| Compound | Space group | Method | Remark | net spin moment [μ_B/atom] |
|---|---|---|---|---|
| Sm<sub>3</sub>Ru | #62 | r²SCAN | 4f moments left out | 0.0 |